DFT results

HSE06-D3(BJ)//r²SCAN+rVV10 predicts that the reaction Mo(CO)6 → MoC6O6* (in which its C bonds to the surface's O) on monoclinic ZrO2(-111), hydroxylated (4.5 bridging OH per nm²) (A = 1.33 nm² per cell) (remark: not checked against measurements) has an adsorbed-product state energy with respect to the isolated reactants of -0.93 eV.

RPBE//r²SCAN+rVV10 gives the reaction Cl* + H* → HCl(g) (recombinative desorption) at an atom of a step's edge and the lower terrace's nearest (Si-Cl and C-H) on 4H-SiC(000-1) with single-bilayer steps and hydrogen passivation everywhere but the reaction site (A = 2.62 nm² per surface cell) (remark: not checked against measurements) a reaction energy including product desorption of 3.90 eV, a reaction energy to the adsorbed products, before desorption of 3.79 eV and a desorption energy of the gaseous product of 0.11 eV.